Crystal, Symmetry, System, Functional, Remark, Result
tetragonal Ta3B2, "P4/mbm, No. 127", -, PET-OMat-S (machine-learned potential), -, elastic constant C44 188.1 GPa; VRH Poisson's ratio 0.231; polycrystalline longitudinal sound velocity 5.782 km s⁻¹; polycrystalline shear wave velocity 3.421 km s⁻¹; elastic-constant Debye temperature T_D 483.2 K
rhombohedral RbK2Cu3As2, "R-3m, No. 166", -, r2SCAN meta-GGA, -, compression modulus 27 GPa
tetragonal NbPd3Zn2, "P4/mmm, No. 123", -, DFT-LDA, -, calculated energy band gap 0.00 eV
monoclinic Nb4Ru5Cu, "C2/m, No. 12", -, PET-MAD-S 1.6 (machine-learned potential), -, compression modulus 203 GPa
monoclinic ordered In0.75Ga0.25TaO4, "C2, No. 5", -, r2SCAN meta-GGA, -, hole effective mass m_h* harmonically averaged over directions 2.222 m_0
tetragonal K2FeF5, "P4/mmm, No. 123", -, LDA+U, -, net magnetic moment μ 0.00 Bohr magnetons per atom
SrVF6, R-3m, spins ferromagnetic, DFT (PBEsol), -, maximum local spin moment 0.940 μB
TlAsP2S6, P21, on the lattice of TlSbP2S6, r2SCAN meta-GGA, -, hole effective mass m_h* harmonically averaged over directions 1.730 m_0
Pt2Cu7, P-31m, -, mBEEF, doubtful: it includes the strain energy of another functional's geometry, formation enthalpy -0.09 eV/atom
tetragonal Rb2ZnSnTe4, "I-42m, No. 121", -1.5% uniaxial strain along [001], DFT-LDA, -, conduction-band effective mass 0.32 m_0
orthorhombic PbSnS3, "Cmcm, No. 63", -, DFT (PBEsol), -, compression modulus 51 GPa
tetragonal LiSr2CuO4, "P4/mmm, No. 123", -, evGW@r2SCAN, -, calculated energy band gap 2.99 eV
Al3In2N5, Immm, -, DFT-LDA, doubtful, conduction-band effective mass 0.32 m_0
trigonal ordered Sr0.5Ca0.5AuGa, "P-3m1, No. 164", -, rSCAN, doubtful: it includes the strain energy of another functional's geometry, formation enthalpy -0.72 eV/atom
CsMg2Pb2As3, Pmmm, -, AM05, -, calculated energy band gap 0.00 eV
triclinic C16H8F6O6S2, "P-1, No. 2", at 1.5 GPa, HSE06+D3, -, first-shell H bond distance (max.) 1.080 Å
triclinic NbVPt14, "P-1, No. 2", -, DFT (PBEsol), -, DOS near E_F (about ±0.4 eV) 0.914 states/eV per atom
orthorhombic Pb2MgSe3, "Immm, No. 71", +2% biaxial strain in the (001) plane, MACE-MPA-0 (machine-learned potential), -, volume 27.8 Å³/atom
rhombohedral CaNi4In2Sn, "R-3m, No. 166", -, DFT (PBEsol), -, min. optical phonon freq. at Γ (imag. as negative) 65.69 cm-1
Fe4Pd4Co5, I4/m, -, DFT (PBEsol), -, net magnetic moment μ 1.62 Bohr magnetons per atom
tetragonal LiAgWO4, "I-4, No. 82", -, DFT (PBEsol), -, elastic constant C33 62.93 GPa; elastic constant C44 13.29 GPa; VRH Poisson's ratio 0.384; polycrystalline longitudinal sound velocity 3.069 km s⁻¹; polycrystalline shear wave velocity 1.333 km s⁻¹; elastic-constant Debye temperature T_D 179.5 K
KHf3O2, Immm, -, r2SCAN meta-GGA, -, DOS near E_F (about ±0.4 eV) 0.488 states/eV per atom
triclinic IBr3, "P-1, No. 2", -, rev-vdW-DF2, -, formation enthalpy -0.40 eV/atom
orthorhombic Mo2RhPt, "Cmmm, No. 65", -, r2SCAN meta-GGA, -, cell length a 5.432 Å; unit-cell edge length b 8.060 Å; c 2.715 Å; ρ 13.69 g cm⁻³; mean NN distance 2.715 Å; distance from platinum to the closest atom in its first coordination shell 2.715 Å
orthorhombic Hf7AlC2N2, "Pmm2, No. 25", at 8 GPa, r2SCAN meta-GGA, -, volume 14.7 Å³/atom
orthorhombic WPdSi, "Pnma, No. 62", -, DFT (PBEsol), -, elastic-constant Debye temperature T_D 311.7 K
triclinic Pb2CdSnTe4, "P-1, No. 2", -, r2SCAN meta-GGA, -, energy relative to the Cmmm ordering -7.087 meV atom⁻¹
C16H4Cl4N4, P-1, at 1.5 GPa, rev-vdW-DF2, -, calculated min. direct gap 1.595 eV
TaMoAuAl5, Pmm2, -, HSE06 hybrid DFT, -, volume 15.5 Å³/atom
monoclinic VMoCr2C2, "Pm, No. 6", -, HSE03, -, volume 10.4 Å³/atom
cubic SiH4, "I-43m, No. 217", -, mBJ, -, onset of the high-absorption region (α ≥ 10/μm) 9.743 eV; reflectivity R(λ = 589 nm) 2.349 %; n at 589 nm 1.362; imaginary refractive index (589 nm) 0.000; n at 193 nm 1.481; imaginary refractive index (193 nm) 0.000
W8Re, I4/mmm, -, r2SCAN meta-GGA, without LO-TO splitting, highest phonon wavenumber at q = 0 (without LO–TO splitting) 207 cm-1